According to r2SCAN+rVV10, ScY3Se6 [R-3] has an average Bader charge of Y of 1.98 e, an average Bader charge of Sc of 1.82 e and an average Bader charge of Se of -1.30 e.
At the r²SCAN level, LaMgAuP2 [P3m1] shows an average Bader charge of La of 1.69 e, an average Bader charge of Mg of 1.64 e, an average Bader charge of Au of -0.46 e and an average Bader charge of P of -1.44 e.